DFT results

| formula | space group | case | method | lowest charge state that is stable [e] |
|---|---|---|---|---|
| MgZn₇Se₈ | #216 | point defect Sb_Mg, ordered alloy | HSE06 | 0.00 |